Calculated properties

GaAu (Pnma), (100) surface
functional: PBEsol
E$_{surf}$: 1.01 J/m2

P$_2$Br$_4$ (P-1), (100) surface
functional: r2SCAN+D4
E$_{surf}$: 0.09 J/m2

AgCaF$_5$ (P-1), (001) surface
functional: r2SCAN
remark: perhaps lowered by a distortion
E$_{surf}$: 0.38 J/m2

chalcopyrite ZnGeAs$_2$, (102) surface
functional: r2SCAN
E$_{surf}$: 0.74 J/m2

ReTaSi (Ima2), (121) surface
functional: r2SCAN
E$_{surf}$: 2.63 J/m2

RuSi$_4$P$_4$ (P1), (1-10) surface
functional: r2SCAN
remark: may be polar
E$_{surf}$: 1.47 J/m2

Ni$_7$Ge$_4$ (Imm2), (100) surface, no spin
functional: r2SCAN
E$_{surf}$: 1.46 J/m2

As$_{16}$S$_{17}$ (P2), (101) surface
functional: r2SCAN+rVV10
E$_{surf}$: 0.17 J/m2

γ-MoC (P-6m2), (11-20) surface
functional: r2SCAN
E$_{surf}$: 3.57 J/m2

BeLi$_2$I$_4$ (I-4), (105) surface
functional: r2SCAN+rVV10
E$_{surf}$: 0.26 J/m2

CuGd$_2$CsTe$_4$ (C2/m), (20-1) surface
functional: r2SCAN
remark: may be polar
E$_{surf}$: 0.39 J/m2

Cs$_2$PBr$_5$ (I4mm), (112) surface
functional: r2SCAN
E$_{surf}$: 0.11 J/m2

Al$_4$CuMn$_3$ (Pmmm), (001) surface
functional: r2SCAN
E$_{surf}$: 1.68 J/m2

MAX-phase V$_2$GeC, (0001) surface
functional: r2SCAN
E$_{surf}$: 2.17 J/m2

CaTi2SnO6 (Amm2), (011) surface
functional: r2SCAN
E$_{surf}$: 0.95 J/m2

Sr2NiNbO6 (Fm-3m), (211) surface
functional: r2SCAN
E$_{surf}$: 1.31 J/m2